First-principles data

adsorbate-free β-Si3N4(10-10), N atom (in C6H17HfN3; bonded to 2 C and Hf, and to Si of the surface) of reacted Hf(NMe2)4 (split into C6H17HfN3 (on N and Si), H (on N) and C2H6N (on Si)), coverage 0.76 per nm² by r2SCAN on r2SCAN+rVV10 geometries (remark: other products may be lower) -> atoms-in-molecules (AIM) charge on N in the ground state -1.53 e, Bader charge on N in the core-hole state, including the charge of the hole -1.34 e, ΔN_Bader of the adsorbate (core-hole state minus ground state, overestimates charge transfer) 0.23
uncovered (111) face of rhodium, N atom (bonded to O and Co) of intact adsorbed Co(CO)3(NO), coverage 1.01 per nm² by r2SCAN on r2SCAN+rVV10 geometries (remark: at best metastable, as a reacted form is lower) -> atoms-in-molecules (AIM) charge on N in the ground state 0.31 e, Bader charge on N in the core-hole state, including the charge of the hole -0.29 e, ΔN_Bader of the adsorbate (core-hole state minus ground state, overestimates charge transfer) 1.01
OH-terminated m-HfO2(-111) (terminal OH: 2.3 nm⁻², bridging OH: 2.3 nm⁻²), N atom (in C12H29N3Ta; bonded to 2 C and Ta) of the adsorbed product of the step O-H* + Ta(NtBu)(NEt2)3 → O-Ta(NtBu)(NEt2)2* + HNEt2, coverage 0.76 per nm² by r2SCAN on r2SCAN+rVV10 geometries (remark: the product may have lower forms) -> atoms-in-molecules (AIM) charge on N in the ground state -1.24 e, Bader charge on N in the core-hole state, including the charge of the hole -1.17 e, ΔN_Bader of the adsorbate (core-hole state minus ground state, overestimates charge transfer) 0.22
GaN (gallium nitride), indium–aluminum defect pair (In_Ga–Al_Ga), charge 0 by r²SCAN -> Bader charge of one N atom 1.2 Å from the defect center -1.79 e, mean QTAIM charge q(N) of 2 atoms 2.5 Å from the centre of the defect -1.81 e, mean QTAIM charge q(N) of 2 atoms 2.7 Å from the centre of the defect -1.60 e, Bader charge of one N atom 3.3 Å from the defect center -1.81 e, mean QTAIM charge q(Ga) of 2 atoms 3.5 Å from the centre of the defect 1.61 e, Bader charge of one N atom 3.5 Å from the defect center -1.60 e
HfZrO4 (HZO) (Pc, No. 7), nitrogen–lanthanum defect pair (N_O–La_Zr), polar orthorhombic phase, Hf and Zr in alternate (001) planes, charge +2, on the O site with 2 Hf at 2.04 to 2.13 Å and 1 Zr at 2.17 Å, atom: N with 2 O at 1.47 to 1.48 Å, 2 Hf at 2.12 to 2.28 Å and 1 La at 3.20 Å, part of the defect by r²SCAN -> QTAIM atomic charge of N in the ground state -0.28 e
Ge(100)-p(2×2) (clean, buckled dimers), N atom (in C9H17N2Zr; bonded to 2 C and Zr) of the adsorbed product of the step ZrCp(NMe2)3 → Zr(C5H5)(NMe2)2* + NMe2*, coverage 0.78 per nm² by r2SCAN on r2SCAN+rVV10 geometries (remark: the product may have lower forms) -> atoms-in-molecules (AIM) charge on N in the ground state -1.27 e, Bader charge on N in the core-hole state, including the charge of the hole -1.21 e, ΔN_Bader of the adsorbate (core-hole state minus ground state, overestimates charge transfer) 0.33
Si(100)-(2×1) slab with one OH at the same end of every dimer in a row and one H at the opposite end, N atom (in C3HCoNO4; bonded to H, O and Co, and to Si of the surface) of reacted Co(CO)3(NO) (turned into C3HCoNO4 (with H from the slab, on Si)), coverage 0.85 per nm² by r2SCAN on r2SCAN+rVV10 geometries (remark: the surface is metastable, as it has a lower form; other products may be lower) -> atoms-in-molecules (AIM) charge on N in the ground state -0.94 e
h-BN (P63/mmc), vacancy of N next to interstitial H, at the measured lattice, charge 0, atom: N with 3 B at 1.46 to 1.51 Å, 2.4 Å from the defect by r²SCAN (remark: the vacancy's electrons may be shared out unevenly) -> QTAIM atomic charge of N in the ground state -2.19 e, change in N Bader charge relative to the perfect crystal 0.03 e